Calculated properties

Within r2SCAN+rVV10, the reaction SiH4(g) → SiH3* + H* (dissociative adsorption) at neighbouring atoms of two dimers in one row (bare Si and bare Si) on clean Si(001)-2×1 (2.36 nm² cell) is found to have a Si-Si distance at the transition state (a bond that the reaction forms) of 2.91 Å, a H-Si distance at the transition state (a bond that the reaction forms) of 1.74 Å, a Si-H distance at the transition state (a bond that the reaction breaks) of 1.68 Å and a lower bound on the transition state's imaginary frequency of 228 cm-1.
the aqueous equilibrium [Cu(NH3)3(H2O)]⁺ + NH3 ⇌ [Cu(NH3)4]⁺ + H2O was studied in PBE0-D3(BJ)/SMD//B3LYP-D4 with 12 explicit outer waters (remark: the same calculation in ωB97M-V/SMD missed its lab check; the method's mean absolute error on like measurements is 2.2 log units), where its log10 of the binding constant at 25 °C equals 0.2.
the aqueous oxidation of the Ge-Si bond of GeH(SiH3)(OH)-SiH3 (a cluster model of SiGe) by peracetic acid (3 further explicit waters, etchant at 1 mol/L, an alternative to the lowest path found, one-step oxidation) was studied in PBE0-D3(BJ)/SMD//B3LYP-D4 (remark: this method missed its lab check; ωB97M-V's barriers for Ge and SiGe are far above those from measured etch rates), where its Gibbs energy barrier at 25 °C (largest rise from the reactants or any minimum reached first) equals 74.2 kJ/mol.
Within DFT-PBEsol, In_1 on Ru(0001) (adsorbed without reacting with the surface) (remark: the same calculation in r2SCAN+rVV10 missed its lab check) is found to have a binding energy against the free atom (positive if bound) of 3.51 eV.